First-principles data

surface reaction CH2NH_ads → CHNH_ads + H_ads on single-crystal Ru(0001) by r²SCAN+rVV10//rev-vdW-DF2 (remark: the same calculation in rev-vdW-DF2 missed its lab check) => E_TS − E_IS, with the adsorbed reactant as initial state 0.05 eV, apparent activation energy relative to the gas-phase reactant -2.08 eV
elementary step CO* -> C* + O* on the Rh(211) surface by RPBE//rev-vdW-DF2 => E_TS − E_IS, with the adsorbed reactant as initial state 2.07 eV, apparent activation energy relative to the gas-phase reactant 0.31 eV
reaction Ir(EtCp)* → Ir* + (EtCp)* on Ir(111) by r²SCAN+rVV10//rev-vdW-DF2 (remark: the same calculation in rev-vdW-DF2 missed its lab check; the saddle has no imaginary mode on a rigid slab; DFT didn't follow the whole path) => E_TS − E_IS, with the adsorbed reactant as initial state 1.77 eV
loss of one Cl atom from adsorbed MoCl5 to the Mo(110) surface, leaving MoCl4* and Cl*, at a chlorine precoverage of 5.3 atoms per nm², A = 1.12 nm² by RPBE//rev-vdW-DF2 (remark: the layer rearranges into a higher form than its reference, and a lower one may exist; it may split as it lands; the barrier may be too low, as DFT didn't follow the whole path) => E_TS − E_IS, with the adsorbed reactant as initial state 0.36 eV, reverse activation barrier from the separately adsorbed products 1.30 eV
SiBr3I* → SiBr3* + I* on the Si-terminated tetragonal MoSi2(112) surface by optB88-vdW//rev-vdW-DF2 (remark: the same calculation in rev-vdW-DF2 missed its lab check; an adsorbate has partly split) => E_TS − E_IS, with the adsorbed reactant as initial state 0.48 eV
reaction Si(CH3)(OCH(CH2N(CH3)2)(CH3))* → SiOCH(CH2N(CH3)2)(CH3)* + CH3* on Cu(111) by optB88-vdW//rev-vdW-DF2 (remark: the same calculation in rev-vdW-DF2 missed its lab check) => E_TS − E_IS, with the adsorbed reactant as initial state 1.47 eV
loss of one H atom from adsorbed CH3CH2CHC to the Al/Ni-terminated NiAl(110) surface, leaving CH3CHCHC* and H* by RPBE//rev-vdW-DF2 => E_TS − E_IS, with the adsorbed reactant as initial state 1.20 eV
decomposition of adsorbed CHNH2 to adsorbed CHNH and adsorbed H on silicon-terminated TiSi(210) (indexed with b < c < a) by optB88-vdW//rev-vdW-DF2 (remark: the same calculation in rev-vdW-DF2 missed its lab check) => E_TS − E_IS, with the adsorbed reactant as initial state 1.29 eV
SiI2_ads → SiI_ads + I_ads on silicon-terminated TiSi2(111) with the C54 structure by r²SCAN+rVV10//rev-vdW-DF2 (remark: the same calculation in rev-vdW-DF2 missed its lab check) => E_TS − E_IS, with the adsorbed reactant as initial state 0.46 eV, apparent activation energy relative to the gas-phase reactant -1.98 eV
reaction Zn(Me-amd)* → Zn* + Me-amd* on Ni(111), Me-amd: N,N'-dimethylacetamidinate by RPBE//rev-vdW-DF2 => E_TS − E_IS, with the adsorbed reactant as initial state 0.90 eV
the reaction CHNH* → HCN* + H* on Si-terminated NbSi2(10-12) by optB88-vdW//rev-vdW-DF2 (remark: the same calculation in rev-vdW-DF2 missed its lab check; the surface itself rearranges) => E_TS − E_IS, with the adsorbed reactant as initial state 0.96 eV
CH2NH(ads) → CH2N(ads) + H(ads) on Si-terminated PtSi(011) (axes b < a < c) by rev-vdW-DF2 (remark: this method missed its lab check) => E_TS − E_IS, with the adsorbed reactant as initial state 1.48 eV, apparent activation energy relative to the gas-phase reactant -0.54 eV
the reaction Al(C2H5)2Cl* → Al(C2H5)Cl* + C2H5* on Al-terminated θ-CuAl2(001) by optB88-vdW//rev-vdW-DF2 (remark: the same calculation in rev-vdW-DF2 missed its lab check) => E_TS − E_IS, with the adsorbed reactant as initial state 0.40 eV, apparent activation energy relative to the gas-phase reactant -1.18 eV
reaction AlCpCl2* → AlCl2* + (Cp)* on Al-terminated RuAl(100) by r²SCAN+rVV10//rev-vdW-DF2 (remark: the same calculation in rev-vdW-DF2 missed its lab check; the saddle has no imaginary mode on a rigid slab; close to its periodic image, so may depend on the cell's size; the saddle is mainly another motion than the bond's breaking) => E_TS − E_IS, with the adsorbed reactant as initial state 0.99 eV, apparent activation energy relative to the gas-phase reactant -1.43 eV
the reaction AlFI* → AlF* + I* on Al/Co-terminated CoAl(110) by optB88-vdW//rev-vdW-DF2 (remark: the same calculation in rev-vdW-DF2 missed its lab check; a bond is so stretched that an adsorbate may be little more than its pieces) => E_TS − E_IS, with the adsorbed reactant as initial state 0.20 eV
the reaction cyclo[C(CH2CH3)(SiH)CHCHCHCH]* → cyclo[C(CH2CH3)(Si)CHCHCHCH]* + H* on Si-terminated IrSi(011) (axes b < a < c) by optB88-vdW//rev-vdW-DF2 (remark: the same calculation in rev-vdW-DF2 missed its lab check) => E_TS − E_IS, with the adsorbed reactant as initial state 0.24 eV
SiH3Cl* → SiH2Cl* + H* on Si-terminated CoSi2(111) with 16.1 Si/nm² preadsorbed, A = 1.12 nm² by RPBE//rev-vdW-DF2 (remark: DFT didn't follow the whole path; the reactant is unbound in this method, so this means little) => E_TS − E_IS, with the adsorbed reactant as initial state 0.70 eV